First-principles data

[r2SCAN] CsZnAlP2 in C2/m, no. 12: density = 3.685 g/cm³, mean distance to the nearest neighbour = 2.633 Å, lattice constant a = 13.07 Å, lattice constant b = 3.995 Å, lattice constant c = 10.02 Å, β of the conventional cell = 98.23 °
[HSE06+D3] C4H9NO4Te in Pc, no. 7: mean distance from the Te site to its 2 nearest neighbours = 2.127 Å